Simulation summary

Formula; Symmetry; Case; Functional; Remark; Result
Ba₅SrZrO₈; Immm; -; SevenNet-l3i5 (machine-learned potential); -; E_form -2.7 eV per atom
Ga2Al4AsSb5; P3m1; Mg substituting for Al (site 2 of 4), 1 in 16; DSH; doubtful; "calculated maximum bandgap in the neighbourhood of the Fermi energy 0.587 eV; total magnetization of the cell 0.000 μB; maximum site-projected spin moment 0.000 μB"
Mg2CdS3; Fdd2; (010) surface, 18.1 Å film; r2SCAN+SOC; -; VBM depth below vacuum 6.6 eV
Pb4SnS5; C2/m; (110) surface, 7.8 Å film; HISS+SOC; -; VBM depth below vacuum 5.4 eV
CaLaZn; I4mm; -; r2SCAN+SOC; -; "electronic density of states near the Fermi level (within about 0.2 eV) 0.851 states/eV per atom; average electron speed at the Fermi level 2.862 10⁵ m/s"
Sc₄Ta₂BC₃; P1; -; HSEsol; -; volume per atom 15 Å^3/atom
Co2PdNi4; R3m; (11-20) surface, 5.0 Å film; EAM (force field); -; E_surf 2.0 J/m²
Y₂Rh₃Cu; R3̄m; V_{Y}⁰, 24-atom cell; r²SCAN; doubtful: the average over energy may be far from the value at the Fermi level itself, and can even change the other way; electronic density of states near the Fermi level (within about 0.4 eV) 0.721 states/eV per atom